Computed values

Q: What does r2SCAN give for tetragonal CuCd2MnS4 [I-42m]?
A: The average volume per atom is 22 Å^3/atom.

Task: estimate the r2SCAN result for CaFe2O4-type BaGd2O4.
Answer: average volume per atom 16 Å^3/atom

Task: estimate the r2SCAN result for trigonal GdScTeO6 [P321].
Answer: average volume per atom 13 Å^3/atom

Q: What does r2SCAN give for trigonal Zr6N [P-31m]?
A: The average volume per atom is 21 Å^3/atom.

Task: estimate the r2SCAN result for tetragonal Sc2TaPd9 [P4/mmm].
Answer: average volume per atom 16 Å^3/atom

Q: What does r2SCAN give for monoclinic Y2CoCuSn2 [P21/m]?
A: The average volume per atom is 21 Å^3/atom.

Q: What does r2SCAN give for K6Ir2O9 [Cm]?
A: The average volume per atom is 18 Å^3/atom.

Q: What does HSE06+D3 give for Mg2TiSnAs4 [I-42m]?
A: The average volume per atom is 25 Å^3/atom.

Task: estimate the HSE06 result for monoclinic Gd2TiO5 [C2/c].
Answer: average volume per atom 13 Å^3/atom

Task: estimate the HSE06 result for orthorhombic TiSn7O16 [Fmmm].
Answer: average volume per atom 12 Å^3/atom

Q: What does r²SCAN+rVV10 give for tetragonal PdHf2Te2 [I4/mmm]?
A: The average volume per atom is 23 Å^3/atom.

Task: estimate the r²SCAN+rVV10 result for rhombohedral La2GeS [R-3m] (non-spin-polarized).
Answer: average volume per atom 28 Å^3/atom